{"formula": "AsNiSb", "sg": "Pmn2₁", "case": "(110)-oriented surface, 8.9 Å thick film", "xc": "HSE06", "calculated VBM–CBM gap [eV]": 0.00}
{"formula": "AuNb₈", "sg": "I4/mmm", "case": "(101)-oriented surface, 9.5 Å thick film", "xc": "MS1", "calculated VBM–CBM gap [eV]": 0.00}